Computed values

According to r2SCAN, from the Fermi surface, TaO₂ in Pca2₁ has a mean plasma energy ħω_p of 1.02 eV. According to r2SCAN+rVV10, from the Fermi surface, Bi₂Mg₂Li in P3̄m1 has a mean plasma energy ħω_p of 3.83 eV. At the r2SCAN, from the Fermi surface level, Al₆RhCo in P6̄m2 shows a mean plasma energy ħω_p of 4.01 eV. At the r2SCAN+rVV10, from the Fermi surface level, TaBaO₃ in Pm3̄m shows a mean plasma energy ħω_p of 4.94 eV. According to r2SCAN, from the Fermi surface, Cu₂Si in P6₃/mmc has a mean plasma energy ħω_p of 6.42 eV. At the r2SCAN+rVV10, from the Fermi surface level, PdCs₄ in Im3̄m shows a mean plasma energy ħω_p of 1.17 eV. According to r2SCAN, from the Fermi surface, MoCoP in Pnma has a mean plasma energy ħω_p of 2.26 eV. At the r2SCAN, from the Fermi surface level, Au2In3Ga in P-4m2 shows a mean plasma energy ħω_p of 7.23 eV. According to r2SCAN+rVV10, from the Fermi surface, Zn3SbTe2 in P3m1 has a mean plasma energy ħω_p of 2.83 eV. At the r2SCAN+rVV10, from the Fermi surface level, CdIn5S8 in F-43m shows a mean plasma energy ħω_p of 2.76 eV. According to r2SCAN+rVV10, from the Fermi surface, orthorhombic NbCaO₃ has a mean plasma energy ħω_p of 4.05 eV. At the r2SCAN, from the Fermi surface level, LaMg2Pd in Cmcm shows a mean plasma energy ħω_p of 3.15 eV. According to r2SCAN, from the Fermi surface, CuSi2 in Fm-3m has a mean plasma energy ħω_p of 8.84 eV. At the r2SCAN, from the Fermi surface level, Hf₅Te₄ in I4/m shows a mean plasma energy ħω_p of 2.69 eV. At the r2SCAN, from the Fermi surface level, SnP in Cmcm shows a mean plasma energy ħω_p of 7.11 eV. At the r2SCAN, from the Fermi surface level, Ga₈Au₅K in P3̄m1 shows a mean plasma energy ħω_p of 4.87 eV. At the r2SCAN+rVV10, from the Fermi surface level, PdBa₄ in I4/mmm shows a mean plasma energy ħω_p of 2.02 eV. At the r2SCAN, from the Fermi surface level, Y₄ON₃ in Pm3̄m shows a mean plasma energy ħω_p of 4.43 eV. At the r2SCAN, from the Fermi surface level, filled skutterudite Ru₄PrP₁₂ shows a mean plasma energy ħω_p of 1.57 eV. According to r2SCAN, from the Fermi surface, Nb₂O₃F₃ in F4̄3m has a mean plasma energy ħω_p of 0.25 eV. At the r2SCAN, from the Fermi surface level, Pt2Au4Ge in I4/mmm shows a mean plasma energy ħω_p of 6.31 eV. According to r2SCAN+rVV10, from the Fermi surface, BeHfB in P6̄m2 has a mean plasma energy ħω_p of 6.12 eV. According to r2SCAN, from the Fermi surface, Co₂VTaSi₂ in Pmc2₁ has a mean plasma energy ħω_p of 1.23 eV. At the r2SCAN, from the Fermi surface level, ZnBiSrBaO₆ in F4̄3m shows a mean plasma energy ħω_p of 2.56 eV.